Calculated properties

Ge/Ge0.5Si0.5 interface grown on Si0.3125Ge0.6875(001) by HSE06 + SOC → electron barrier from the first layer into the second -0.279 eV, hole barrier from the first layer into the second 0.445 eV, calculated first layer's gap 0.699 eV, calculated second layer's gap 0.866 eV
Ba0.5Ca0.5ZrO3/La0.5Bi0.5In0.5Y0.5O3 on La0.5Bi0.5In0.5Y0.5O3(001) by a dielectric-dependent hybrid + SOC (remark: this method failed a lab check: barrier for electrons) → electron barrier from the first layer into the second -0.281 eV